At the HSE06 level, W_Ga + H near the interface of amorphous SiO2 on amorphous InGaZnO4 (0.3 Å into the amorphous InGaZnO4 from interface 1) (remark: one site in one model; the passivant doesn't stay bonded at the defect; this method missed its lab check) shows an isotropic 183W hyperfine splitting constant of the atom bearing the most spin density, in the +1 charge state of -64.4 MHz.
At the HSE06+D3(BJ) level, a Se vacancy with added 2 F near the interface of amorphous Al2O3 on monolayer WSe2 (1.6 Å into the monolayer WSe2 from interface 1) (remark: one site in one model; this method missed its lab check) shows an isotropic 183W hyperfine splitting constant of the atom bearing the most spin density, in the -1 charge state of 15.1 MHz.